At the HSE12s level, the (010) surface of La3Mn2N5 (space group Immm) (7.5 Å film) (remark: not the ground state) shows a maximum atom-resolved spin moment of 3.246 μ_B.